First-principles data

Calculations on a regular Hf atom (as a self-trapping site) near the interface of HfO2/nitrided SiO2 on Si(001) (0.5 Å into the amorphous SiO2 from interface 3, the second interface of SiO2 with HfO2, at a site bonded to 2 N + 3 O) with r2SCAN (remark: one site in one model; shallow levels aren't counted) yield a thermodynamically stable charge state across the entire band gap of Si of 0.00 e.
Calculations on a regular Si-Si bond with added S near the interface of Si4O5N2 on Si(001) (1.0 Å into the Si from interface 1) with HSE06 (remark: one site in one model; shallow levels aren't counted) yield a thermodynamically stable charge state across the entire band gap of Si of 0.00 e.
Calculations on Zr on Si's site near the interface of Hf0.5Zr0.5O2/SiO2 on Si(001) (0.4 Å into the amorphous SiO2 from interface 3, the second interface of SiO2 with Hf0.5Zr0.5O2, at a site bonded to 4 O) with HISS (remark: one site in one model; shallow levels aren't counted) yield a thermodynamically stable charge state across the entire band gap of Si of 0.00 e.
With HSE06, we obtain for Ti on Si's site near the interface of SiO2 on Si(001) (model 3) (1.6 Å into the amorphous SiO2 from interface 2, at a site bonded to 4 O) (remark: one site in one model; shallow levels aren't counted) a thermodynamically stable charge state across the entire band gap of Si of 0.00 e.
With HSE06, we obtain for substitutional C on the Si site near the Si(001) surface covered with Si3N4 (3.8 Å into the Si from interface 1) (remark: one site in one model; shallow levels aren't counted) a thermodynamically stable charge state across the entire band gap of Si of 0.00 e.